Calculated properties

crystal, space group, system, method, remark, result
Si2CGe(11-20), "P3m1, #156", 3.5 Å film, rev-vdW-DF2, doubtful: it includes the strain energy of another functional's geometry, surface energy σ 0.9 J/m^2
Zn3F2Br4, I4/mmm, -, PET-MAD-S 1.6 (machine-learned potential), -, V/N 24 A^3/atom